Computed values

sodium lanthanum thulium telluride (Na3La2TmTe6) in C2/m, #12 / r2SCAN+rVV10 / conduction-band density-of-states effective mass 1.3 m_e / 300 K effective density of conduction-band states N_C 3.7e+19 cm⁻³ / energy offset of the second conduction band from the first 0.18 eV / hole mass 0.95 m_e / density-of-states mass m_d* for holes 2.0 m_e / effective DOS N_v (T = 300 K) 7.3e+19 cm⁻³
V3AsO9 in Cc / r²SCAN / conduction-band density-of-states effective mass 2.3 m_e / 300 K effective density of conduction-band states N_C 8.9e+19 cm⁻³ / energy offset of the second conduction band from the first 0.16 eV / hole mass 3.8 m_e / density-of-states mass m_d* for holes 6.3 m_e / effective DOS N_v (T = 300 K) 4e+20 cm⁻³
AgTeO4 in P2/m / r2SCAN+rVV10 / conduction-band density-of-states effective mass 5.9 m_e / 300 K effective density of conduction-band states N_C 3.6e+20 cm⁻³ / separation between the lowest conduction band and the next one of the same spin 0.29 eV / hole mass 9.2 m_e / density-of-states mass m_d* for holes 14 m_e / effective DOS N_v (T = 300 K) 1.4e+21 cm⁻³
ordered TlTe0.5S1.5 in Pnma, #62 / r2SCAN+rVV10 / conduction-band density-of-states effective mass 1.5 m_e / 300 K effective density of conduction-band states N_C 4.8e+19 cm⁻³ / energy offset of the second conduction band from the first 0.06 eV / hole mass 0.73 m_e / density-of-states mass m_d* for holes 0.90 m_e / effective DOS N_v (T = 300 K) 2.2e+19 cm⁻³